DFT (PBEsol) run on La2CdSi (space group Fm-3m) finished: elastic Debye temperature = 209.5 K
DFT (PBEsol) run on HfZrMoRh (space group P4mm) finished: elastic Debye temperature = 289.7 K
SG4 run on MgHgS2 (space group C2/m) finished: elastic Debye temperature = 200.7 K
DFT (PBEsol) run on Sr2CaSbBr2Cl (space group P4/mmm) finished: elastic Debye temperature = 229.8 K
DFT (PBEsol) run on Cs3LuBrCl5 (space group P1) finished: elastic Debye temperature = 95.22 K
DFT (PBEsol) run on AlTaO4 (space group P2/c) finished: elastic Debye temperature = 578.9 K
PET-OMat-S (machine-learned potential) run on W2IrPt (space group P4/mmm) finished: elastic Debye temperature = 374.6 K
DFT (PBEsol) run on Hf2TiSi6 (space group C222) finished: elastic Debye temperature = 529.2 K
MACE-MPA-0 (machine-learned potential) run on Rb2Pb2STe2 (space group C2/m) finished: elastic Debye temperature = 83.52 K
DFT (PBEsol) run on CoGaGe (space group F-43m) finished: elastic Debye temperature = 329.4 K
optB88-vdW run on BaPbCl4 (space group P4/mmm) finished: elastic Debye temperature = 166.8 K
DFT (PBEsol) run on SrB2SiS6 (space group P1) finished: elastic Debye temperature = 393.0 K
HSE06 hybrid DFT run on CsLiZrF6 (space group P312) finished: elastic Debye temperature = 212.9 K
SG4 run on CuGa3P2Se2 (space group P-4m2) finished: elastic Debye temperature = 335.8 K
r2SCAN meta-GGA run on ScNiAl2 (space group Cmcm) finished: elastic Debye temperature = 551.4 K
HSE06 hybrid DFT run on CsIrTe2 (space group P6_3/mmc) finished: elastic Debye temperature = 196.8 K
MACE-MPA-0 (machine-learned potential) run on Mo2RuNi (space group Pmm2) finished: elastic Debye temperature = 360.1 K
DFT (PBEsol) run on MgCd2SeTe2 (space group P3m1) finished: elastic Debye temperature = 175.9 K
HSE06 hybrid DFT run on HfRh2Ga (space group I4/mmm) finished: elastic Debye temperature = 357.9 K
DFT (PBEsol) run on MgHgZn2Se4 (space group P3m1) finished: elastic Debye temperature = 209.1 K
DFT (PBEsol) run on MgLaPtAu (space group R3m) finished: elastic Debye temperature = 212.7 K
MACE-MPA-0 (machine-learned potential) run on La2W4PbSiGe2C2 (space group I4mm) finished: elastic Debye temperature = 307.6 K
DFT (PBEsol) run on Ti6C3N2 (space group C2/m) finished: elastic Debye temperature = 875.2 K
N12 run on Mg2SeTe (space group P4/mmm) finished: elastic Debye temperature = 329.6 K